SiO2 [C2/m]; GGA-PBEsol; mean electron effective mass 0.66 m_e; vs measured: SiO2 (amorphous): electron mass = 0.5 m_e (film, tunnelling effective mass, thermally grown thin oxide, Fowler-Nordheim tunnelling)
In4AlP4As [No. 160]; HSE06; calculated band gap 1.30 eV